We ran DFT (r2SCAN) on InP (F-43m) with Mn on 3.12% of the In sites (6.1×10²⁰ cm⁻³) (periodic array of neutral dopants, at the undoped r2SCAN+rVV10 lattice, site symmetry -43m, no spin-orbit coupling) (remark: the same calculation in HSE06 missed its lab check; the mass is rough, as the band is strongly mixed) and found that its hole optical mass is 0.577 m_e and its unscreened plasma energy ħω_p is 1.21 eV.
When Mg-doped AlP (F-43m, 6.25% of Al sites substituted, 1.5×10²¹ cm⁻³) (periodic array of neutral dopants, at the undoped r2SCAN lattice, no spin-orbit coupling) is calculated with TASK on r2SCAN geometries (remark: the same calculation in HSE06 missed its lab check), the hole optical mass is 0.724 m_e and the unscreened plasma energy ħω_p is 1.70 eV.